MgPb3Se2Te2 (space group R3m) (-1% biaxial strain in the (10-10) plane) was studied in r²SCAN, where its volume equals 30 Å³/atom. VSn2 (space group P6_422, No. 181) (cell parameters taken from NbSn2) was studied in r²SCAN, where its magnetic moment equals 0.3 μB/atom. Mg2GdLi (space group I4/mmm) was studied in HSE06, where its magnetic moment equals 0.0 μB/atom. Within PBEsol, CaEuMg4Cu4 (space group P-1) is found to have a formation energy of -0.1 eV/atom. β-Nb2C (space group P-31m, No. 162) (-1% [11-20] uniaxial strain) was studied in r²SCAN, where its density of states within about 0.2 eV of the Fermi level equals 0.404 states/eV per atom, its energy relative to the unstrained cell equals 1.493 meV/atom and its uniaxial stress, positive in tension equals -3.216 GPa. CHP5O3 (space group Cc, No. 9) was studied in r²SCAN+D3(BJ), where its electron effective mass equals 0.94 m_e. Within LDA (VWN), La2GeI2 (space group R-3m, No. 166) is found to have a calculated smallest direct gap of 0.311 eV. Within vdW-DF2, HfW2Se8 (space group P-3m1, No. 164) (remark: doubtful) is found to have an electron effective mass of 0.77 m_e.